r²SCAN gives Nb2Se (C2/m) a net moment of 0.00 μB/atom.
r²SCAN gives ScCo2P2 (P-3m1) a net moment of 0.00 μB/atom.
r2SCAN+D4 gives Pt2GaGeSe8 (C2/m) a net moment of 0.00 μB/atom.
r2SCANh predicts that Sr16PtSn7O32 (P2/m) has a net moment of 0.00 μB/atom.
r²SCAN gives MgRe2N4 (P63/mmc) a net moment of 0.00 μB/atom.
r2SCAN+U predicts that Ba4Cu3O6(CO3) (Imm2) has a net moment of 0.00 μB/atom.
r2SCAN+rVV10 gives BaAg2GeS4 (P3121) a net moment of 0.00 μB/atom.
r²SCAN gives BaPdAl (P213) a net moment of 0.00 μB/atom.
HSE06 gives Cs16PbTh7Se24 (Cm) a net moment of 0.00 μB/atom.
r²SCAN gives Hf2BN (Cmcm) a net moment of 0.00 μB/atom.
r²SCAN gives titanium sesquisulfide (C2/m) a net moment of 0.00 μB/atom.
r²SCAN gives Th4TiN5 (Pmmn) a net moment of 0.00 μB/atom.
r²SCAN gives Sr2ScNbO6 (P21/c) a net moment of 0.00 μB/atom.
r²SCAN gives HfNi4Zn (F-43m) a net moment of 0.00 μB/atom.
r2SCAN+rVV10 gives Hg4Cd30Te (C2/m) a net moment of 0.00 μB/atom.
PBE0 predicts that LiPbGaF6 (P-31c) has a net moment of 0.00 μB/atom.
r²SCAN gives CaHg5Zn2S8 (P-42m) a net moment of 0.00 μB/atom.
r2SCAN+rVV10 predicts that BiInS3 (Pm) has a net moment of 0.00 μB/atom.
HSE06 gives AlCrO3 (R32) a net moment of 0.00 μB/atom.
r²SCAN gives Hf2NbWC4 (Pmmn) a net moment of 0.00 μB/atom.
r²SCAN predicts that BiRhWO6 (P3) has a net moment of 0.00 μB/atom.
PBEsol predicts that CaGeN2 (I-42d) has a net moment of 0.00 μB/atom.
LDA gives Hf4HgCd2TlN2 (C2/m) a net moment of 0.00 μB/atom.
r²SCAN gives Ti2RuPd2 (I4/mmm) a net moment of 0.00 μB/atom.